{"compound": "WO2", "space_group": "Fm-3m", "method": "PBEsol", "density of states within about 0.2 eV of the Fermi level [states/eV per atom]": 1.419, "mean Fermi velocity [10⁵ m/s]": 2.094, "shear modulus (Hill average) [GPa]": 45.57, "Young's modulus (Hill average) [GPa]": 130.7, "elastic constant C11 [GPa]": 351.4, "elastic constant C12 [GPa]": 316.1}